Relaxed structures from a DFT study of these cases:
- a layer of atomic O on the Si-terminated TaSi2(10-12) surface; 9.8 O atoms/nm²
- subsurface interstitial O under the Si-terminated TaSi2(10-12) surface
- inward diffusion of O at the Si-terminated TaSi2(10-12) surface
- outward diffusion of O at the Si-terminated TaSi2(10-12) surface
- the transition state for diffusion of O into the Si-terminated TaSi2(10-12) surface

They can include metastable forms, forms that only their symmetry keeps from distorting, and reference structures, such as a clean host or a free molecule. Many lattices were held, and may come from another functional. Learned potentials proposed many of the starting structures, and made any amorphous part.

A slab (10 O, 52 Si and 24 Ta atoms), relaxed in rev-vdW-DF2 with the first 24 atoms held:
86
Lattice="9.6002 0 0 0 10.607 0 0 0 23.9" pbc="T T F"
Si 1.147 6.573 5.538
Si 5.947 6.573 5.538
Si 3.547 10.157 5.5
Si 8.347 10.157 5.5
Si 2.4 2.47 5.988
Si 7.2 2.47 5.988
Si 3.654 5.536 6.361
Si 8.454 5.536 6.361
Ta 1.2 9.047 6.38
Ta 6 9.047 6.38
Ta 0 1.433 6.81
Ta 4.8 1.433 6.81
Ta 1.2 4.425 7.24
Ta 6 4.425 7.24
Si 3.654 7.937 7.259
Si 8.454 7.937 7.259
Si 2.4 0.395 7.632
Si 7.2 0.395 7.632
Si 3.547 3.315 8.12
Si 8.347 3.315 8.12
Si 1.147 6.899 8.082
Si 5.947 6.899 8.082
Si 0 9.819 8.569
Si 4.8 9.819 8.569
Si 1.267 2.322 8.902
Si 6.054 2.276 8.922
Ta 3.562 5.81 8.995
Ta 8.371 5.802 8.992
Ta 2.376 8.742 9.323
Ta 7.178 8.757 9.418
Ta 3.638 1.187 9.803
Si 1.232 4.684 9.834
Si 6.023 4.691 9.83
Ta 8.402 1.15 9.862
Si 0.002 7.73 10.293
Si 4.753 7.776 10.279
Si 1.229 0.242 10.528
Si 5.973 0.061 10.706
Si 3.519 3.666 10.665
Si 8.314 3.656 10.654
Si 2.31 6.604 11.219
Si 7.144 6.605 11.175
O 1.955 9.438 11.34
Ta 1.209 2.547 11.574
Ta 5.994 2.545 11.554
Si 8.404 9.604 11.56
Si 3.74 9.781 11.598
Ta 9.541 5.531 11.966
Ta 4.734 5.568 11.966
Si 8.446 1.439 12.442
Si 3.632 1.487 12.435
Ta 5.933 8.5 12.559
Si 7.137 4.525 12.759
Si 2.329 4.556 12.795
Ta 0.973 8.496 12.964
Si 5.887 0.415 13.278
Si 1.123 0.478 13.44
Si 8.235 7.318 13.391
Si 3.491 7.415 13.426
Si 0.002 3.373 13.71
Si 4.844 3.341 13.768
Ta 8.358 9.92 14.08
Si 5.927 6.263 14.208
Ta 3.568 10.009 14.188
Si 1.107 6.217 14.291
Ta 7.176 2.32 14.495
Ta 2.421 2.369 14.523
Ta 3.507 5.128 14.973
Ta 8.304 5.17 14.953
Si 5.838 8.881 15.286
O 8.414 0.962 15.512
Si 5.3 0.853 15.661
O 3.591 1.039 15.662
Si 5.918 4.359 15.82
Si 1.042 9.022 15.784
O 7.479 8.844 15.871
Si 0.404 1.261 15.985
O 2.705 8.791 16.031
O 2.243 3.882 16.11
Si 3.652 7.352 16.146
Si 8.382 7.361 16.165
Si 0.547 3.911 16.259
O 5.108 8.053 16.56
O 0.871 10.443 16.641
O 0.195 7.969 16.768
O 0.272 2.485 17.107

A slab (10 O, 52 Si and 24 Ta atoms), relaxed in rev-vdW-DF2 with the first 24 atoms held:
86
Lattice="9.6002 0 0 0 10.607 0 0 0 23.9" pbc="T T F"
Si 1.147 6.573 5.538
Si 5.947 6.573 5.538
Si 3.547 10.157 5.5
Si 8.347 10.157 5.5
Si 2.4 2.47 5.988
Si 7.2 2.47 5.988
Si 3.654 5.536 6.361
Si 8.454 5.536 6.361
Ta 1.2 9.047 6.38
Ta 6 9.047 6.38
Ta 0 1.433 6.81
Ta 4.8 1.433 6.81
Ta 1.2 4.425 7.24
Ta 6 4.425 7.24
Si 3.654 7.937 7.259
Si 8.454 7.937 7.259
Si 2.4 0.395 7.632
Si 7.2 0.395 7.632
Si 3.547 3.315 8.12
Si 8.347 3.315 8.12
Si 1.147 6.899 8.082
Si 5.947 6.899 8.082
Si 0 9.819 8.569
Si 4.8 9.819 8.569
Si 1.267 2.306 8.916
Si 6.055 2.282 8.935
Ta 3.59 5.801 8.995
Ta 8.391 5.802 8.988
Ta 2.408 8.758 9.414
Ta 7.202 8.778 9.416
Ta 3.639 1.177 9.817
Ta 8.402 1.17 9.848
Si 1.262 4.682 9.83
Si 6.045 4.704 9.832
Si 0.007 7.791 10.253
Si 4.826 7.759 10.269
Si 1.214 0.146 10.4
Si 5.949 0.044 10.736
Si 3.544 3.654 10.676
Si 8.337 3.653 10.659
Si 2.375 6.617 11.174
Si 7.185 6.608 11.189
Ta 1.226 2.55 11.558
Ta 6.004 2.543 11.563
Si 3.687 9.626 11.577
Si 8.382 9.604 11.623
Ta 9.576 5.531 11.939
Ta 4.766 5.562 11.974
O 1.241 0.33 12.082
Si 3.664 1.464 12.464
Si 8.393 1.452 12.461
Ta 5.989 8.519 12.544
Ta 1.208 8.556 12.452
Si 2.356 4.536 12.79
Si 7.165 4.524 12.763
Si 5.912 0.417 13.286
Si 3.518 7.42 13.418
Si 8.436 7.444 13.401
Si 0.037 3.339 13.721
Si 1.106 0.24 13.827
Si 4.865 3.316 13.804
Si 1.172 6.345 14.137
Si 6.003 6.309 14.189
Ta 8.406 9.948 14.229
Ta 3.595 9.961 14.166
Ta 7.208 2.312 14.558
Ta 2.415 2.366 14.593
Ta 3.533 5.155 14.948
Ta 8.376 5.245 14.893
Si 5.771 8.848 15.318
Si 5.305 0.838 15.646
O 3.604 1.011 15.664
O 8.468 1.069 15.653
Si 5.964 4.43 15.806
O 2.448 8.884 15.947
Si 3.447 7.466 16.047
O 7.366 8.861 15.971
O 2.251 3.966 16.103
Si 8.426 7.468 16.079
Si 0.8 9.324 16.141
Si 0.433 1.404 16.253
Si 0.56 4.049 16.286
O 4.907 8.108 16.561
O 0.091 8.072 16.982
O 0.848 0.055 17.126
O 0.23 2.725 17.251

A slab (10 O, 52 Si and 24 Ta atoms), relaxed in rev-vdW-DF2 with the first 24 atoms held:
86
Lattice="9.6002 0 0 0 10.607 0 0 0 23.9" pbc="T T F"
Si 1.147 6.573 5.538
Si 5.947 6.573 5.538
Si 3.547 10.157 5.5
Si 8.347 10.157 5.5
Si 2.4 2.47 5.988
Si 7.2 2.47 5.988
Si 3.654 5.536 6.361
Si 8.454 5.536 6.361
Ta 1.2 9.047 6.38
Ta 6 9.047 6.38
Ta 0 1.433 6.81
Ta 4.8 1.433 6.81
Ta 1.2 4.425 7.24
Ta 6 4.425 7.24
Si 3.654 7.937 7.259
Si 8.454 7.937 7.259
Si 2.4 0.395 7.632
Si 7.2 0.395 7.632
Si 3.547 3.315 8.12
Si 8.347 3.315 8.12
Si 1.147 6.899 8.082
Si 5.947 6.899 8.082
Si 0 9.819 8.569
Si 4.8 9.819 8.569
Si 1.255 2.264 8.921
Si 6.059 2.263 8.925
Ta 3.581 5.804 8.991
Ta 8.384 5.802 8.984
Ta 2.394 8.774 9.411
Ta 7.192 8.76 9.406
Ta 3.614 1.156 9.822
Ta 8.406 1.161 9.831
Si 1.259 4.683 9.813
Si 6.034 4.686 9.824
Si 0.016 7.759 10.265
Si 4.798 7.753 10.259
Si 8.324 3.648 10.641
Si 1.16 0.049 10.715
Si 5.94 0.03 10.72
Si 3.55 3.649 10.651
Si 2.357 6.629 11.181
Si 7.166 6.599 11.164
Ta 1.21 2.548 11.523
Ta 6 2.534 11.539
Si 8.437 9.619 11.523
Si 3.654 9.623 11.562
Ta 9.573 5.51 11.927
Ta 4.752 5.564 11.966
Si 3.658 1.437 12.413
Si 8.459 1.438 12.416
Ta 5.963 8.499 12.526
Ta 1.137 8.531 12.577
Si 2.374 4.505 12.768
Si 7.165 4.501 12.757
Si 1.17 0.454 13.205
Si 5.913 0.394 13.25
Si 8.303 7.35 13.311
Si 3.506 7.407 13.468
Si 0.017 3.349 13.698
Si 4.882 3.286 13.785
Ta 8.421 9.901 14.028
Ta 3.593 9.99 14.117
Si 1.167 6.187 14.153
Si 5.988 6.267 14.189
Ta 7.23 2.245 14.504
Ta 2.41 2.326 14.5
O 0.583 9.041 14.8
Ta 3.562 5.101 14.949
Ta 8.375 5.24 14.901
Si 5.891 8.879 15.262
O 8.569 0.913 15.492
Si 5.337 0.803 15.62
O 3.619 0.965 15.603
Si 5.989 4.337 15.791
O 7.53 8.853 15.865
Si 0.507 1.304 16.093
O 2.251 3.881 16.066
Si 3.706 7.322 16.138
Si 8.449 7.399 16.179
Si 0.558 3.97 16.255
O 2.7 8.71 16.279
Si 1.102 9.083 16.367
O 5.164 8.031 16.528
O 0.922 10.567 16.99
O 0.222 2.588 17.129
O 0.118 7.993 17.099

A slab (10 O, 52 Si and 24 Ta atoms), relaxed in rev-vdW-DF2 with the first 24 atoms held:
86
Lattice="9.6002 0 0 0 10.607 0 0 0 23.9" pbc="T T F"
Si 1.147 6.573 5.538
Si 5.947 6.573 5.538
Si 3.547 10.157 5.5
Si 8.347 10.157 5.5
Si 2.4 2.47 5.988
Si 7.2 2.47 5.988
Si 3.654 5.536 6.361
Si 8.454 5.536 6.361
Ta 1.2 9.047 6.38
Ta 6 9.047 6.38
Ta 0 1.433 6.81
Ta 4.8 1.433 6.81
Ta 1.2 4.425 7.24
Ta 6 4.425 7.24
Si 3.654 7.937 7.259
Si 8.454 7.937 7.259
Si 2.4 0.395 7.632
Si 7.2 0.395 7.632
Si 3.547 3.315 8.12
Si 8.347 3.315 8.12
Si 1.147 6.899 8.082
Si 5.947 6.899 8.082
Si 0 9.819 8.569
Si 4.8 9.819 8.569
Si 1.256 2.258 8.922
Si 6.057 2.27 8.923
Ta 3.589 5.796 8.977
Ta 8.38 5.793 8.981
Ta 2.389 8.774 9.42
Ta 7.194 8.769 9.412
Ta 3.612 1.157 9.819
Ta 8.4 1.164 9.838
Si 1.254 4.667 9.816
Si 6.044 4.687 9.827
Si 9.585 7.756 10.229
Si 4.815 7.75 10.254
Si 5.955 0.045 10.72
Si 1.153 0.063 10.73
Si 3.555 3.646 10.651
Si 8.32 3.645 10.656
Si 2.383 6.592 11.132
Si 7.182 6.595 11.18
Ta 1.214 2.54 11.536
Ta 6.005 2.538 11.537
Si 3.678 9.635 11.543
Si 8.447 9.619 11.562
Ta 9.566 5.523 11.929
Ta 4.77 5.544 11.972
Si 3.645 1.433 12.415
Si 8.475 1.413 12.442
Ta 1.223 8.54 12.373
Ta 6.007 8.512 12.504
Si 2.379 4.481 12.758
Si 7.164 4.508 12.785
Si 5.922 0.395 13.258
Si 8.394 7.458 13.349
Si 1.131 0.344 13.354
Si 3.569 7.43 13.408
Si 9.588 3.378 13.686
Si 4.869 3.298 13.775
Si 1.358 6.414 13.898
Ta 3.555 9.957 14.098
Si 6 6.303 14.196
Ta 8.438 9.929 14.16
Ta 7.206 2.275 14.504
Ta 2.38 2.357 14.491
Ta 3.556 5.118 14.921
Ta 8.4 5.289 14.924
Si 5.688 8.863 15.289
O 0.676 6.278 15.386
Si 5.256 0.848 15.611
O 3.553 1.005 15.577
O 8.504 1.032 15.557
Si 5.978 4.377 15.776
O 2.38 8.791 15.869
O 7.277 8.974 15.914
O 2.2 3.954 16.024
Si 3.438 7.437 16.041
Si 0.476 1.361 16.126
Si 8.298 7.567 16.126
Si 0.735 9.255 16.062
Si 0.521 3.994 16.373
O 4.871 8.123 16.565
O 0.923 0.024 16.969
O 9.524 8.187 17.063
O 0.271 2.6 17.229

A slab (10 O, 52 Si and 24 Ta atoms), relaxed in rev-vdW-DF2 with the first 24 atoms held:
86
Lattice="9.6002 0 0 0 10.607 0 0 0 23.9" pbc="T T F"
Si 1.147 6.573 5.538
Si 5.947 6.573 5.538
Si 3.547 10.157 5.5
Si 8.347 10.157 5.5
Si 2.4 2.47 5.988
Si 7.2 2.47 5.988
Si 3.654 5.536 6.361
Si 8.454 5.536 6.361
Ta 1.2 9.047 6.38
Ta 6 9.047 6.38
Ta 0 1.433 6.81
Ta 4.8 1.433 6.81
Ta 1.2 4.425 7.24
Ta 6 4.425 7.24
Si 3.654 7.937 7.259
Si 8.454 7.937 7.259
Si 2.4 0.395 7.632
Si 7.2 0.395 7.632
Si 3.547 3.315 8.12
Si 8.347 3.315 8.12
Si 1.147 6.899 8.082
Si 5.947 6.899 8.082
Si 0 9.819 8.569
Si 4.8 9.819 8.569
Si 1.255 2.269 8.913
Si 6.05 2.26 8.936
Ta 3.596 5.792 8.974
Ta 8.37 5.796 8.977
Ta 2.404 8.75 9.402
Ta 7.197 8.779 9.429
Ta 3.594 1.139 9.847
Si 1.25 4.708 9.795
Si 6.029 4.694 9.827
Ta 8.405 1.168 9.852
Si 9.583 7.744 10.205
Si 4.808 7.752 10.261
Si 8.315 3.661 10.647
Si 1.147 0.007 10.673
Si 5.937 0.025 10.734
Si 3.524 3.645 10.667
Si 2.392 6.552 11.143
Si 7.165 6.602 11.179
Ta 1.169 2.565 11.482
Ta 5.999 2.538 11.551
Si 3.616 9.604 11.596
Si 8.473 9.635 11.62
Ta 9.56 5.543 11.91
Ta 4.754 5.544 11.985
Si 3.755 1.392 12.448
Si 8.342 1.457 12.429
Ta 1.195 8.437 12.36
Ta 5.969 8.493 12.531
Si 2.323 4.508 12.784
Si 7.153 4.532 12.769
O 1.136 1.311 13.099
Si 5.916 0.386 13.286
Si 3.486 7.402 13.421
Si 8.418 7.435 13.39
Si 9.56 3.457 13.718
Si 4.85 3.301 13.788
Si 1.139 10.449 13.912
Si 1.156 6.331 14.149
Si 5.968 6.297 14.221
Ta 3.625 9.931 14.201
Ta 8.342 9.918 14.239
Ta 2.351 2.28 14.488
Ta 7.22 2.284 14.531
Ta 3.516 5.129 14.925
Ta 8.324 5.278 14.921
Si 5.749 8.779 15.325
O 8.452 1.005 15.629
Si 5.304 0.867 15.664
O 3.614 1.039 15.66
Si 5.942 4.377 15.805
O 2.233 3.867 16.004
O 2.465 8.827 16.036
O 7.346 8.856 15.977
Si 3.462 7.407 16.069
Si 8.407 7.467 16.124
Si 0.43 1.335 16.214
Si 0.541 4.018 16.232
Si 0.827 9.287 16.218
O 4.915 8.055 16.599
O 0.066 8.059 17.04
O 0.817 0.032 17.173
O 0.223 2.683 17.178

A slab (10 O, 52 Si and 24 Ta atoms), relaxed in rev-vdW-DF2 with the first 24 atoms held:
86
Lattice="9.6002 0 0 0 10.607 0 0 0 23.9" pbc="T T F"
Si 1.147 6.573 5.538
Si 5.947 6.573 5.538
Si 3.547 10.157 5.5
Si 8.347 10.157 5.5
Si 2.4 2.47 5.988
Si 7.2 2.47 5.988
Si 3.654 5.536 6.361
Si 8.454 5.536 6.361
Ta 1.2 9.047 6.38
Ta 6 9.047 6.38
Ta 0 1.433 6.81
Ta 4.8 1.433 6.81
Ta 1.2 4.425 7.24
Ta 6 4.425 7.24
Si 3.654 7.937 7.259
Si 8.454 7.937 7.259
Si 2.4 0.395 7.632
Si 7.2 0.395 7.632
Si 3.547 3.315 8.12
Si 8.347 3.315 8.12
Si 1.147 6.899 8.082
Si 5.947 6.899 8.082
Si 0 9.819 8.569
Si 4.8 9.819 8.569
Si 1.254 2.25 8.924
Si 6.06 2.268 8.936
Ta 3.596 5.792 8.973
Ta 8.372 5.789 8.974
Ta 2.391 8.772 9.398
Ta 7.183 8.775 9.404
Ta 3.614 1.162 9.807
Ta 8.401 1.171 9.819
Si 1.258 4.666 9.826
Si 6.036 4.692 9.838
Si 9.582 7.739 10.18
Si 4.791 7.756 10.255
Si 5.921 0.041 10.708
Si 3.547 3.649 10.696
Si 8.343 3.657 10.676
Si 1.155 0.064 10.781
Si 2.42 6.568 11.16
Si 7.18 6.602 11.164
Ta 1.215 2.57 11.508
Si 8.472 9.64 11.55
Ta 6.009 2.543 11.569
Si 3.598 9.637 11.578
Ta 9.595 5.542 11.966
Ta 4.787 5.568 11.993
Ta 1.159 8.431 12.328
Si 8.454 1.426 12.387
Si 3.574 1.458 12.389
Ta 5.984 8.528 12.461
Si 2.379 4.536 12.819
Si 7.175 4.515 12.79
Si 5.929 0.407 13.23
Si 8.358 7.421 13.324
Si 3.513 7.444 13.476
Si 0.054 3.317 13.717
Si 4.871 3.303 13.811
Ta 8.281 9.898 14.12
Ta 3.647 10.059 14.133
Si 1.198 6.378 14.185
Si 5.972 6.329 14.256
O 1.742 0.284 14.442
Ta 7.281 2.238 14.526
Ta 2.362 2.255 14.623
Si 1.095 9.257 14.643
Ta 8.399 5.278 14.906
Ta 3.57 5.154 14.992
Si 5.639 8.7 15.304
O 8.689 0.901 15.516
Si 5.43 0.816 15.638
O 3.753 1.046 15.68
Si 6.027 4.343 15.784
O 7.286 8.901 15.837
O 2.255 3.87 16.07
Si 8.38 7.544 16.109
Si 0.543 3.945 16.265
Si 0.522 1.317 16.36
Si 3.541 7.229 16.582
O 4.949 8.101 16.726
Si 1.129 9.005 16.897
O 0.954 0.001 17.313
O 0.148 2.661 17.283
O 9.371 8.145 17.306
O 2.444 8.163 17.447
